Simulation summary

| crystal | space group | system | theory | result |
|---|---|---|---|---|
| MgZn2SeTe2 | No. 156 | As_Te defect (next to 3 Mg and 1 Zn), site fraction 1/18 | r2SCAN | a 4.265 angstrom; c 10.59 angstrom; average distance from the dopant site to its 4 nearest neighbors 2.492 angstrom; relative change in volume per atom -1.037 % |
| Sc4ZrCu | No. 123 | Ni_Cu defect, site fraction 1/4 | r2SCAN | a 3.192 angstrom; c 12.98 angstrom; average distance from the dopant site to its 8 nearest neighbors 2.744 angstrom; relative change in volume per atom -0.388 % |
| Cs2CaI4 | I4/mmm | Br substituting for I (2-fold site), 1 in 20 | r2SCAN | a 6.132 angstrom; c 19.15 angstrom; average distance from the impurity site to its closest neighbour 2.835 angstrom; relative change in volume per atom -0.702 % |
| GeBrAt | No. 156 | - | r2SCAN+rVV10 | a 4.181 angstrom; c 6.660 angstrom |
| Hf5Ti2C3N4 | R3m | Ge substituting for C (next to 3 Hf and 3 Ti), 16.7% Ge | r2SCAN | a 3.190 angstrom; c 56.48 angstrom; average distance from the dopant site to its 6 nearest neighbors 2.823 angstrom; relative change in volume per atom 4.145 % |
| Cd2OS | No. 62 | - | r2SCAN | a 5.914 angstrom; b-axis length 3.707 angstrom; c 13.82 angstrom |
| Li3RhH4 | No. 63 | Co_Rh defect, site fraction 1/8 | r2SCAN | a 3.725 angstrom; b-axis length 8.869 angstrom; c 8.763 angstrom; average distance from the dopant site to its 4 nearest neighbors 1.555 angstrom; relative change in volume per atom -1.178 % |
| TiMoAuAl | Pmmm | Nb substituting for Ti, 1 in 8 | r2SCAN | a 3.437 angstrom; b-axis length 4.106 angstrom; c 4.436 angstrom; average distance from the dopant site to its 12 nearest neighbors 2.851 angstrom; relative change in volume per atom 0.521 % |
| ordered Ge0.5Si0.5O2 | No. 65 | Br_O defect (next to 1 Ge and 2 Si), site fraction 1/16 | r2SCAN | a 5.994 angstrom; b-axis length 7.090 angstrom; c 2.830 angstrom; average distance from the dopant site to its 3 nearest neighbors 2.447 angstrom; relative change in volume per atom 17.52 % |
| MgY3Ag4 | P4/mmm | Sr substituting for Y (site 3 of 3), 1 in 12 | r2SCAN | a 5.047 angstrom; c 7.180 angstrom; average distance from the dopant site to its 8 nearest neighbors 3.275 angstrom; relative change in volume per atom 1.314 % |
| TiP-type zirconium monophosphide | - | Sb_P defect (site 1 of 2), site fraction 1/16 | r2SCAN | a 3.743 angstrom; c 12.61 angstrom; average distance from the dopant site to its 6 nearest neighbors 2.784 angstrom; relative change in volume per atom 2.277 % |
| K2ZrTaO6 | Fm-3m | Nb substituting for Zr, 1 in 4 | r2SCAN | a 8.139 angstrom; average distance from the dopant site to its 6 nearest neighbors 2.021 angstrom; relative change in volume per atom -1.267 % |